DFT results

Compound  Symmetry  System  Method  Remark  Change in relaxed work of separation per B atom (bulk-to-surface segregation energy, negative if embrittling) [eV]  Relative change in relaxed work of separation with respect to the pure crystal [%]  Ideal work of separation to form two relaxed surfaces [J m-2]
cubic Al  Fm-3m, No. 225  cleavage along a (111) plane decorated with B interstitials, 1 B per 4 primitive in-plane unit cells (planar density 3.63 × 10¹⁴ cm⁻²), electrically neutral cell, fracture plane between layers initially 2.30 Å apart  r2SCAN+rVV10 on r2SCAN geometries  not checked against measurements  -0.10  -2.7  2.14